Simulation summary

Formula  Space group  Theory  Debye temperature from elastic constants [K]
Ru2NbTi  #123  PBEsol  378.6